First-principles data

According to DFT-r2SCAN, interstitial N at the coincidence interface of Si-terminated CoSi2(111) with bcc Ta(110) (one solute atom per 1.22 nm², matched at 5:8 surface cells, rotated by 24.7°, Ta strained by 0.5% and -1.5%) (remark: not checked against measurements; an idealized interface, with no sites tried inside the Ta) has a segregation energy from its most stable form, which pushes one Co off its site into an interstice, in bulk CoSi2 (negative if bound) (most stable site) of -3.53 eV.
According to DFT-PBEsol, interstitial F at the Σ9 (221)[1-10] symmetric tilt grain boundary in fluorite CoSi2 (Γ = 1/1.27 atoms/nm²) (remark: not checked against measurements; the two sides sheared, so it depends on the coverage) has a segregation energy from its most stable form, which pushes one Co off its site into an interstice, in bulk CoSi2 (negative if bound) (most stable site) of -0.57 eV.